DFT results

| compound | symmetry | theory | calculated highest occupied to lowest unoccupied eigenvalue gap [eV] |
|---|---|---|---|
| Ga3Al2N2As3 | Cm | HSE12s | 0.000 |